Calculated properties

compound	system	method	remark	quadrupole coupling C_Q of ⁶⁷Zn [MHz]	field-gradient asymmetry η
In-Ga-Zn oxide (amorphous, 1:3:6 metal atomic ratio)	Zn atom (bonded to 5 O; to 4 O without the defect; 2.46 Å from the defect) at interstitial H (charge -1; as a hydroxyl; nearest metals Zn at 2.5 Å, Ga at 2.5 Å, In at 2.6 Å, Zn at 2.6 Å and Zn at 2.9 Å)	r2SCAN meta-GGA	such values missed their lab check; a learned potential made the glass; metals trap two of the electrons, and in HSE06 such forms are almost never as stable as charge +1; includes a lasting rearrangement of the glass	-8.1	0.82